Simulation summary

DFT-PBEsol gives the band of the symmetric N-H stretch of NH2 bonded to Hf and Si (one mode per cell) at the reacting site after the step N-H* + HfCl4 → N-HfCl3* + HCl on Si(100)-(2×1), with one NH2 and one H on each dimer, and every NH2 on the same side of the row (1.2 nm² cell) (remark: the product may have lower forms) an ω_harm of 3316 cm^-1.